Simulation summary

DFT-HSE06 predicts that N on Si's site next to a vacancy of Si in diamond cubic Si [Fd-3m] (in its lowest form at each charge) (remark: the spin is unsure) has an ε(0/-1) − E_VBM at ΔV/V = -1.5% (hydrostatic) of 0.715 eV, an ε(0/-1) − E_VBM at ΔV/V = +1.5% (hydrostatic) of 0.848 eV, an ε(0/-1) − E_VBM at +2% (001) biaxial strain, lowest-energy orientation of 0.653 eV and a defect level E(0/-1) − E_v in the most stable orientation, uniaxially stressed along [110] to +1% strain of 0.765 eV.
CCSD(T)//ωB97X-D3(BJ) gives gaseous ReO3(NH2) (name: amidotrioxorhenium) (remark: not checked against measurements) a first vertical ionization energy of 11.06 eV, a first adiabatic ionization energy of 10.76 eV, an EA_vert of 0.65 eV, an adiabatic electron affinity (AEA) of 1.37 eV and an anion vertical detachment energy of 1.82 eV.
PBE0-D3(BJ)/SMD//B3LYP-D4 gives the aq. reaction producing Si(OH)3(GeH3) + H2 from H2O + SiH(OH)2(GeH3) (non-ionized species at 1 mol·L⁻¹ in pure water, solvent not modeled explicitly) (remark: checked against only a few measurements) a reaction free energy at 25 °C of -83.0 kJ/mol.
HISS gives substitutional Ru (Ru_Ge) in diamond-cubic Ge [Fd-3m] (spin magnetic moments of 0 and 1 μB in charge states 0 and -1, respectively) (remark: such values missed their lab check) a structural relaxation energy of the q = 0 state from the atomic positions of the q = -1 state of 0.17 eV, a S (q = 0, from the q = -1 geometry) of 14, an effective phonon frequency ħΩ for charge state 0 in the 0/-1 configuration coordinate diagram of 12 meV, a structural relaxation energy of the q = -1 state from the atomic positions of the q = 0 state of 0.14 eV, a S (q = -1, from the q = 0 geometry) of 12 and an effective phonon frequency ħΩ for charge state -1 in the 0/-1 configuration coordinate diagram of 12 meV.
r²SCAN+rVV10//rev-vdW-DF2 predicts that atomic F adlayer on Si-terminated Mo3Si(110) (slab cell with a surface area of 1.35 nm²) (remark: not checked against measurements; the surface itself rearranges; may be far too high, as forms that rebuild the surface were set aside) has an E_f per adsorbate at 17.7 nm⁻² (average, referenced to F2(g)) of -3.84 eV and an E_f per adsorbate at 19.2 nm⁻² (average, referenced to F2(g)) of -3.76 eV.
r²SCAN-D4//ωB97X-D3(BJ) predicts that the gas-phase dissociative electron attachment e⁻ + MoCl5(NHMe) → MoCl5 + NHMe⁻ (remark: not checked against measurements) has a thermochemical onset at 0 K of 1.35 eV.
DFT-r2SCAN predicts that an O atom (bonded to 2 In and 1 Zn; 3.31 Å from the defect) at an O vacancy holding two H (charge 0; as two H on metals; the missing O was bonded to 1 In, 1 Ga and 2 Zn; nearest metals In at 1.9 Å, Ga at 2.0 Å, Zn at 2.1 Å, Zn at 2.2 Å and Zn at 3.6 Å) in amorphous In-Ga-Zn oxide (In:Ga:Zn = 2:1:1) (remark: such values missed their lab check; a learned potential made the glass) has a C_Q (e²qQ/h) of ¹⁷O of 4.44 MHz and a η_Q of 0.14.
DFT (LDA) gives TiO2:Sc,P (rutile, 1 Sc_Ti + 1 P_Ti in 8 f.u.) (lowest-energy configuration found, relaxed to zero stress, space group Cm, parent rutile axes with a ≤ b) (remark: not checked against measurements; the cell is polar, so this may be a frozen ferroelectric's response; undoped rutile TiO2 comes out much too soft; includes local shifts around the defects) an ionic polarization calculated from formal charges of 17.0 μC/cm².
DFT-HSE06 predicts that Se_i (intralayer) in free-standing monolayer 2H-WSe2 (remark: the same atoms are lower as another defect; such values missed their lab check) has a transition level ε(0/-) measured from the VBM of 1.76 eV, a transition level ε(0/-) measured down from the CBM of 0.32 eV and a charge-state transition energy E(0/-1) on the absolute vacuum scale of -3.72 eV.
optB88-vdW//rev-vdW-DF2 gives the reaction Ti(NH3)F2* → Ti(NH3)F* + F* on N/Ti-terminated TiN(100) (remark: this method puts whole depositions too far uphill) a Δ_rE for separately adsorbed species of 1.33 eV.
r²SCAN-D4//ωB97X-D3(BJ) gives the gas-phase ligand exchange TaI5 + SiH2Cl2 → TaClI4 + SiH2ClI (remark: not checked against measurements) an enthalpy of activation at 298 K (singlet pathway, from separated reactants) of 72.0 kJ/mol.
LAK on r²SCAN geometries gives a Ga atom (with a share of the trapped electrons; neighbours O at 1.85, 1.87 and 1.98 Å; nearest metal Ga at 2.60 Å; 1.66 Å from the defect) at an O vacancy (charge 0; the missing O was bonded to 2 Ga and 1 Zn; nearest metals Ga at 1.5 Å, Ga at 1.7 Å, Zn at 2.2 Å, Ga at 3.2 Å and Ga at 3.3 Å) in amorphous Ga-Zn oxide (Ga:Zn = 2:1) (remark: such values missed their lab check; a learned potential made the glass) a ⁷¹Ga QCC (C_Q) of 24.3 MHz and a η_Q of 0.54.
r²SCAN+rVV10 predicts that the band of the bend of OH bonded to two Al and Hf (mixed with the bend of OH bonded to two Al; the highest in wavenumber of 3 such; one mode per cell) at the reacting site after the step O-H* + Hf(OMe)4 → O-Hf(OMe)3* + MeOH on hydroxylated α-Al2O3(0001), with 15.3 bridging OH per nm² (1.4 nm² cell) (remark: the product may have lower forms) has a proportion of the band due to the named motion of 69 %.
vdW-DF2 gives H2O adsorbed on the clean Ru(10-10) surface (non-dissociative adsorption, θ = 1.09 nm⁻²) (remark: the same calculation in r2SCAN+rVV10 missed its lab check) an adsorption energy (negative if bound) of -0.53 eV.
transition-state theory on RPBE with r²SCAN+rVV10's prefactor predicts that a single tungsten adatom on copper (100) subjected to 1.5% in-plane biaxial compression (remark: not checked against measurements; functionals disagree on its spin; the prefactor is assumed, and may be tenfold off) has an exchange frequency per pathway with a surface atom at 25 °C of 18 s⁻¹, an exchange frequency per pathway with a surface atom at 100 °C of 3200 s⁻¹, an exchange frequency per pathway with a surface atom at 250 °C of 1.1e+06 s⁻¹ and an exchange frequency per pathway with a surface atom at 400 °C of 2.9e+07 s⁻¹.
rev-vdW-DF2 predicts that solid C22H49N3Si3 (SMILES C[Si](C)(C)N(C(=NC1CCCCC1)N([Si](C)(C)C)[Si](C)(C)C)C1CCCCC1) (P-1 phase, molecular solid, 2 formula units in each primitive cell) has a density ρ of 1.097 g cm⁻³ and a lowest zone-center optical phonon frequency of 23 cm^-1.